Computed values

- monoclinic (P21/c) HfO₂ with Se on 1.56% of the anion sites, Hf₃₂O₆₃Se cell at its equilibrium lattice parameters: r²SCAN+rVV10 mean Born dynamical charge of Hf 5.15 e, mean Born dynamical charge of O -2.59 e, mean Born dynamical charge of Se -1.68 e